Calculated properties

[ωB97M-V//ωB97X-D3(BJ)] gas-phase ion-pair formation e⁻ + PdCp(allyl) → Pd(allyl)⁺ + Cp⁻ + e⁻ (remark: not checked against measurements): thermochemical threshold at 0 K = 7.59 eV
[B2GP-PLYP-D3(BJ)//ωB97X-D3(BJ)] Ta(NH2)4⁺ + NH2⁻ channel in the electron-impact ion-pair dissociation of gas-phase Ta(NH2)5 (remark: not checked against measurements): thermochemical threshold at 0 K = 7.91 eV
[PBE0-D3(BJ)//ωB97X-D3(BJ)] gas-phase dissociative ionization e⁻ + Co(CO)2(NO)(CNMe) → Co(CO)(NO)(CNMe)⁺ + CO + 2 e⁻, CNMe: methyl isocyanide (remark: not checked against measurements): thermochemical threshold at 0 K = 8.01 eV
[B2GP-PLYP-D3(BJ)//ωB97X-D3(BJ)] the gas-phase dissociative ionization e⁻ + PdBr2 → PdBr + Br⁺ + 2 e⁻ (remark: not checked against measurements): thermochemical threshold at 0 K = 13.64 eV